With LAK on r²SCAN geometries, we obtain for an O vacancy (charge +1; the missing O was bonded to 3 In; nearest metals In at 1.9 Å, In at 2.0 Å, In at 2.6 Å, Ga at 2.9 Å and In at 3.1 Å) in amorphous InGaZnO4 of low density (5.53 g/cm³) (remark: not checked against measurements; a learned potential made the glass; this form is never the stable one in HSE06) an RMS field spread σB of the whole In, Ga and H EPR hyperfine pattern about its center of gravity of 275.8 mT, an overall ESR hyperfine broadening from In, Ga and H nuclei (standard deviation σ, single dominant nucleus excluded) of 142.3 mT and an unpaired-spin participation ratio relative to the cell size (about 170 atoms) of 0.053.